Calculated properties

aqueous cleavage of the Ge-H bond of Ge(GeH3)3-H (a cluster model of germanium) by F⁻ with NH4⁺, adduct-free direct pathway, 1 M etchant as a preformed complex, 3 added explicit waters by LC-ωPBE-D3(BJ)/SMD//B3LYP-D4 (remark: this method missed its lab check; ωB97M-V's barriers for Ge and SiGe are far above those from measured etch rates) → Gibbs free energy barrier at 25 °C (largest rise from the reactants or any preceding minimum) 156.4 kJ/mol, log10 of the pseudo-first-order Eyring rate constant per bond in s⁻¹ at 25 °C and 1 mol/L preassociated etchant -14.6
Si-N bond scission by aqueous HF in Si(OH)₃-NHSiH₃ (a model cluster for Si3N4), plus 6 explicit H2O, etchant conc. 1 M, proceeding associatively by LC-ωPBE-D3(BJ)/SMD//B3LYP-D4 (remark: this method missed its lab check; ωB97M-V's Si-N barriers are far below those from measured etch rates) → Gibbs free energy barrier at 25 °C (largest rise from the reactants or any preceding minimum) 53.3 kJ/mol, decadic logarithm of the Eyring–Polanyi rate per bond in s⁻¹ at 25 °C with etchant at 1 mol dm⁻³ 3.5
the aqueous cleavage of the Si-O bond of Si(CH2CH2CF3)(OH)2-OSiH3 (a cluster model of a low-k film or a silane's monolayer) by HF with H3O⁺, 3 further explicit waters, etchant at 1 mol/L, its parts already together, associative path by ωB97M-V/C-PCM//B3LYP-D4 (remark: this method missed its lab check) → Gibbs free energy barrier at 25 °C (largest rise from the reactants or any preceding minimum) 79.1 kJ/mol, log10 of the pseudo-first-order Eyring rate constant per bond in s⁻¹ at 25 °C and 1 mol/L preassociated etchant -1.1
Al-As bond breaking by HCl(aq) in AlAs modeled as an AlCl₂(H₂O)-AsH₂ cluster, extra explicit H2O: 3, etchant: 1 M and preassociated, path: direct, adduct-free, not the lowest found by LC-ωPBE-D3(BJ)/SMD//B3LYP-D4 (remark: this method missed its lab check; the metal has fewer neighbors than in many solids, so may react far more easily than its film; the metal may hold too few waters; ωB97M-V's barriers on metals are below measured ones) → Gibbs free energy barrier at 25 °C (largest rise from the reactants or any preceding minimum) 52.4 kJ/mol
the aqueous cleavage of the Si-O bond of SiF3-OSiH3 (a cluster model of SiO2) by NH2OH (by its O), 3 further explicit waters, etchant at 1 mol/L, associative path by PBE0-D3(BJ)/SMD//B3LYP-D4 (remark: this method missed its lab check) → Gibbs free energy barrier at 25 °C (largest rise from the reactants or any preceding minimum) 38.1 kJ/mol, decadic logarithm of the Eyring–Polanyi rate per bond in s⁻¹ at 25 °C with etchant at 1 mol dm⁻³ 6.1
the aqueous cleavage of the Si-Si bond of SiF3-SiH3 (a cluster model of silicon) by water (helped by NH3), 3 further explicit waters, etchant at 1 mol/L, an alternative to the lowest path found, associative path by LC-ωPBE-D3(BJ)/SMD//B3LYP-D4 (remark: this method missed its lab check) → Gibbs free energy barrier at 25 °C (largest rise from the reactants or any preceding minimum) 92.6 kJ/mol
HF₂⁻ cleavage of the Si–H bond of SiH(NH₂)₂–H in water, a hydrogen-rich nitride or polysilazane cluster model, extra explicit waters: 3, etchant: 1 M, mechanism: associative, path: alternative to the lowest found by r2SCAN-D4/SMD//B3LYP-D4 (remark: this method missed its lab check) → Gibbs free energy barrier at 25 °C (largest rise from the reactants or any preceding minimum) 81.1 kJ/mol
the aqueous cleavage of the Si-O bond of Si(OSiH3)(OH)2-OH (a cluster model of SiO2) by HF with HCl, 3 further explicit waters, etchant at 1 mol/L, its parts already together, an alternative to the lowest path found, associative path by ωB97M-V/SMD//B3LYP-D4 (remark: this method missed its lab check) → Gibbs free energy barrier at 25 °C (largest rise from the reactants or any preceding minimum) 56.2 kJ/mol
aqueous cleavage of the Si-O bond of Si(OH)3-OC2H5 (a cluster model of deposited SiO2) by HF with H3O⁺, extra explicit H2O: 3, etchant: 1 mol/L, preassociated, mechanism: associative by r2SCAN-D4/SMD//B3LYP-D4 (remark: this method missed its lab check) → Gibbs free energy barrier at 25 °C (largest rise from the reactants or any preceding minimum) 55.1 kJ/mol, log10 of the pseudo-first-order Eyring rate constant per bond in s⁻¹ at 25 °C and 1 mol/L preassociated etchant 3.1
Ge-N bond breaking by aqueous HF etchant on surface-oxidized Ge nitride (surface cluster model GeF₃-NHGe(OH)₃), extra explicit waters: 3, etchant: 1 M, mechanism: associative, path: alternative to the lowest found by PBE0-D3(BJ)/SMD//B3LYP-D4 (remark: this method missed its lab check) → Gibbs free energy barrier at 25 °C (largest rise from the reactants or any preceding minimum) 51.3 kJ/mol
aqueous cleavage of the Si-H bond of Si-H at a corner of a ten-atom cage cut from silicon and capped with H, as on a (111) face (a cluster model of silicon) by water (helped by H3PO4), 3 additional explicit waters, etchant concentration 1 mol/L, direct mechanism with no adduct formation, alternative to the lowest-energy path located by r2SCAN-D4/SMD//B3LYP-D4 (remark: this method missed its lab check) → Gibbs free energy barrier at 25 °C (largest rise from the reactants or any preceding minimum) 141.1 kJ/mol
Si-Ge oxidation in Si(GeH₃)₃-GeH₃ (cluster model for SiGe) by peroxyethanoic acid with added HF, aqueous, +3 explicit H2O, [preassociated etchant] = 1 M, one-step oxidation by PBE0-D3(BJ)/SMD//B3LYP-D4 (remark: this method missed its lab check; ωB97M-V's barriers for Ge and SiGe are far above those from measured etch rates) → Gibbs free energy barrier at 25 °C (largest rise from the reactants or any preceding minimum) 117.1 kJ/mol, log10 of the pseudo-first-order Eyring rate constant per bond in s⁻¹ at 25 °C and 1 mol/L preassociated etchant -7.7
aqueous reaction Si(NH₂)₂(OH)-NHSiH₃ + F⁻ (Si–N cleavage, SiN_x cluster model), plus 6 explicit H2O, etchant conc. 1 M, proceeding associatively by LC-ωPBE-D3(BJ)/SMD//B3LYP-D4 (remark: this method missed its lab check; ωB97M-V's Si-N barriers are far below those from measured etch rates) → Gibbs free energy barrier at 25 °C (largest rise from the reactants or any preceding minimum) 48.1 kJ/mol, decadic logarithm of the Eyring–Polanyi rate per bond in s⁻¹ at 25 °C with etchant at 1 mol dm⁻³ 4.4
F⁻-assisted hydrolysis of the Si–N bond in the silicon nitride cluster model SiF₃-N(SiH₃)₂ in aqueous solution, with 3 extra explicit solvent waters and 1 molar etchant, a second alternative (associative) to the lowest-lying pathway found by ωB97M-V/SMD//B3LYP-D4 (remark: this method missed its lab check; rough, as a constrained structure stands in for a saddle; ωB97M-V's Si-N barriers are far below those from measured etch rates) → Gibbs free energy barrier at 25 °C (largest rise from the reactants or any preceding minimum) 37.8 kJ/mol
aqueous cleavage of the Si-O bond of Si(OSi(OH)3)2(OH)-OSi(OH)3 (a cluster model of SiO2) by water (helped by H3PO4), plus 3 explicit H2O, etchant conc. 1 M, proceeding associatively by PBE0-D3(BJ)/SMD//B3LYP-D4 (remark: this method missed its lab check) → Gibbs free energy barrier at 25 °C (largest rise from the reactants or any preceding minimum) 78.8 kJ/mol, decadic logarithm of the Eyring–Polanyi rate per bond in s⁻¹ at 25 °C with etchant at 1 mol dm⁻³ -1.0
Si-C bond breaking by F⁻ in the water-solvated Si(CH₃)(OH)₂-CH₃ cluster model of a low-dielectric-constant organosilicate, plus 3 explicit H2O, etchant conc. 1 M, proceeding associatively by r2SCAN-D4/SMD//B3LYP-D4 (remark: this method missed its lab check) → Gibbs free energy barrier at 25 °C (largest rise from the reactants or any preceding minimum) 154.6 kJ/mol, decadic logarithm of the Eyring–Polanyi rate per bond in s⁻¹ at 25 °C with etchant at 1 mol dm⁻³ -14.3
Zr-O bond breaking by HF(aq) in ZrO₂ modeled as a Zr(OH)F₂-OZr(OH)₃ cluster, explicit solvation by 3 further H2O, 1 mol dm⁻³ etchant, mechanism in which the metal first coordinates the new ligand by PBE0-D3(BJ)/SMD//B3LYP-D4 (remark: this method missed its lab check; the metal has fewer neighbors than in many solids, so may react far more easily than its film; the metal may hold too few waters; ωB97M-V's barriers on metals are below measured ones; forms with a further bridge, which can be much lower, were left out) → Gibbs free energy barrier at 25 °C (largest rise from the reactants or any preceding minimum) 47.9 kJ/mol, decadic logarithm of the Eyring–Polanyi rate per bond in s⁻¹ at 25 °C with etchant at 1 mol dm⁻³ 4.4
oxidation of the Si-Si bond in the silicon cluster model Si(SiH₃)₂(OH)-SiH₃ by H₂O₂ in aqueous solution, 4 additional explicit water molecules, 1 M etchant, stepwise oxidation, alternative to the lowest pathway found by LC-ωPBE-D3(BJ)/SMD//B3LYP-D4 (remark: this method missed its lab check) → Gibbs free energy barrier at 25 °C (largest rise from the reactants or any preceding minimum) 113.1 kJ/mol
Ti-O bond breaking by H₃PO₄(aq) in TiO₂ modeled as a Ti(OH)₃-OTi(OH)₃ cluster, 2 addl. explicit H2O, 1 M etchant, alt. path (not lowest found), ligand association at the metal first by PBE0-D3(BJ)/SMD//B3LYP-D4 (remark: this method missed its lab check; the metal has fewer neighbors than in many solids, so may react far more easily than its film; the metal may hold too few waters; ωB97M-V's barriers on metals are below measured ones; forms with a further bridge, which can be much lower, were left out) → Gibbs free energy barrier at 25 °C (largest rise from the reactants or any preceding minimum) 59.6 kJ/mol
aqueous oxidation of the Si-B bond of SiH2(OH)-BH3⁻ (a cluster model of boron-doped silicon) by H2O2 with HCl, +3 explicit H2O, [preassociated etchant] = 1 M, one-step oxidation by LC-ωPBE-D3(BJ)/SMD//B3LYP-D4 (remark: this method missed its lab check; another of the molecules may react from a side branch more easily; a lower path may exist) → largest free energy barrier at 25 °C measured from the reactants or any preceding on- or off-pathway minimum 136.0 kJ/mol, log10 of the pseudo-first-order Eyring rate constant per bond in s⁻¹ at 25 °C and 1 mol/L preassociated etchant -11.0
rupture of the Si–O linkage of Si(CH₂Cl)(CH₃)₂–OSiH₃ by aqueous F⁻, as a cluster model of a silylated oxide or low-k film, plus 3 explicit H2O, etchant conc. 1 M, proceeding associatively by ωB97M-V/C-PCM//B3LYP-D4 (remark: this method missed its lab check) → Gibbs free energy barrier at 25 °C (largest rise from the reactants or any preceding minimum) 79.0 kJ/mol, decadic logarithm of the Eyring–Polanyi rate per bond in s⁻¹ at 25 °C with etchant at 1 mol dm⁻³ -1.1
aqueous-phase Ge–Si bond scission by HF + H₃O⁺ in the SiGe model cluster Ge(SiH₃)₃-SiH₃, adduct-free direct pathway, 1 M etchant as a preformed complex, 3 added explicit waters by LC-ωPBE-D3(BJ)/SMD//B3LYP-D4 (remark: this method missed its lab check; a lower path may exist; ωB97M-V's barriers for Ge and SiGe are far above those from measured etch rates) → Gibbs free energy barrier at 25 °C (largest rise from the reactants or any preceding minimum) 205.0 kJ/mol, log10 of the pseudo-first-order Eyring rate constant per bond in s⁻¹ at 25 °C and 1 mol/L preassociated etchant -23.1
aqueous cleavage of the Si-Si bond of SiF3-SiH2PH2 (a cluster model of phosphorus-doped silicon) by HF, plus 3 explicit H2O, etchant conc. 1 M, proceeding associatively by ωB97M-V/SMD//B3LYP-D4 (remark: this method missed its lab check) → Gibbs free energy barrier at 25 °C (largest rise from the reactants or any preceding minimum) 104.8 kJ/mol, decadic logarithm of the Eyring–Polanyi rate per bond in s⁻¹ at 25 °C with etchant at 1 mol dm⁻³ -5.6, log_10 of the per-bond second-order Eyring rate constant (M⁻¹ s⁻¹) at 25 °C in the dilute limit -5.6
the aqueous cleavage of the Si-Si bond of Si(OH)-Si at a corner of a ten-atom cage cut from silicon and capped with H, as on a (111) face (a cluster model of silicon) by OH⁻ with N(CH3)4⁺, 3 further explicit waters, etchant at 1 mol/L, its parts already together, direct path with no adduct by ωB97M-V/C-PCM//B3LYP-D4 (remark: this method missed its lab check; a lower path may exist) → Gibbs free energy barrier at 25 °C (largest rise from the reactants or any preceding minimum) 63.7 kJ/mol, log10 of the pseudo-first-order Eyring rate constant per bond in s⁻¹ at 25 °C and 1 mol/L preassociated etchant 1.6
aqueous-phase H2O + SiH₃-SiH₃ step cleaving the Si-Si bond (cluster representation of silicon), 6 additional explicit water molecules, pure water, associative mechanism by DLPNO-CCSD(T)/CBS//B3LYP-D4 plus ωB97M-V/SMD solvation (remark: this method missed its lab check) → Gibbs free energy barrier at 25 °C (largest rise from the reactants or any preceding minimum) 136.1 kJ/mol, common logarithm of the transition-state theory (TST) rate per bond per second in pure water at 25 °C -11.0
the aqueous cleavage of the Ge-O bond of Ge(OH)-OGeOH (a cluster model of GeO) by HF, 3 further explicit waters, etchant at 1 mol/L, associative path by ωB97M-V/SMD//B3LYP-D4 (remark: this method missed its lab check; rough, as its top isn't a saddle) → Gibbs free energy barrier at 25 °C (largest rise from the reactants or any preceding minimum) 26.8 kJ/mol, decadic logarithm of the Eyring–Polanyi rate per bond in s⁻¹ at 25 °C with etchant at 1 mol dm⁻³ 8.1, log_10 of the per-bond second-order Eyring rate constant (M⁻¹ s⁻¹) at 25 °C in the dilute limit 8.1
the aqueous cleavage of the Si-N bond of Si(OH)3-NH2 (a cluster model of silicon nitride) by HF2⁻, 1 further explicit water, etchant at 1 mol/L, an alternative to the lowest path found, associative path by ωB97M-V/C-PCM//B3LYP-D4 (remark: this method missed its lab check; with so few waters the barrier may be far off; ωB97M-V's Si-N barriers are far below those from measured etch rates) → Gibbs free energy barrier at 25 °C (largest rise from the reactants or any preceding minimum) 57.5 kJ/mol
aqueous-phase scission of the indium–phosphorus bond in In(OH)₂(H₂O)-PH₂ (a molecular model for InP) by the OH⁻ ion, microsolvated with 6 more H2O, 1 mol/L etchant, alternative to the lowest pathway located, hydrolysis by PBE0-D3(BJ)/SMD//B3LYP-D4 (remark: this method missed its lab check; the metal has fewer neighbors than in many solids, so may react far more easily than its film; the metal may hold too few waters; ωB97M-V's barriers on metals are below measured ones) → Gibbs free energy barrier at 25 °C (largest rise from the reactants or any preceding minimum) 108.3 kJ/mol
HO₂⁻(aq) oxidation of the Si–C bond of the SiC or SiCO cluster model Si(OH)₂F–CH₂SiH₃, 3 additional explicit water molecules, 1 M etchant, stepwise oxidation by ωB97M-V/SMD//B3LYP-D4 (remark: this method missed its lab check; probably too high, as this functional overestimates saddles with a long O-O bond) → Gibbs free energy barrier at 25 °C (largest rise from the reactants or any preceding minimum) 127.6 kJ/mol, decadic logarithm of the Eyring–Polanyi rate per bond in s⁻¹ at 25 °C with etchant at 1 mol dm⁻³ -9.6, log_10 of the per-bond second-order Eyring rate constant (M⁻¹ s⁻¹) at 25 °C in the dilute limit -6.6
the aqueous cleavage of the Hf-O bond of Hf(OH)3-OHf(OH)3 (a cluster model of HfO2) by water, 2 further explicit waters, in pure water, hydrolysis by PBE0-D3(BJ)/SMD//B3LYP-D4 (remark: this method missed its lab check; the metal has fewer neighbors than in many solids, so may react far more easily than its film; the metal may hold too few waters; ωB97M-V's barriers on metals are below measured ones; forms with a further bridge, which can be much lower, were left out) → Gibbs free energy barrier at 25 °C (largest rise from the reactants or any preceding minimum) 44.7 kJ/mol, common logarithm of the transition-state theory (TST) rate per bond per second in pure water at 25 °C 5.0
Si(CH₃)(OH)₂–OSiH₃ + HF₂⁻(aq) (Si–O cleavage, low-k SiCOH cluster model), extra explicit waters: 4, etchant: 1 M, mechanism: associative, path: alternative to the lowest found by ωB97M-V/SMD//B3LYP-D4 (remark: this method missed its lab check) → Gibbs free energy barrier at 25 °C (largest rise from the reactants or any preceding minimum) 59.3 kJ/mol
Si-Si bond cleavage in the anion Si(OH)₃-SiH₂BH₃⁻ by HF₂⁻ in aqueous solution (B-doped Si cluster model), extra explicit waters: 3, etchant: 1 M, mechanism: associative, path: alternative to the lowest found by ωB97M-V/SMD//B3LYP-D4 (remark: this method missed its lab check; continuum solvation is poor at so high a charge) → Gibbs free energy barrier at 25 °C (largest rise from the reactants or any preceding minimum) 125.2 kJ/mol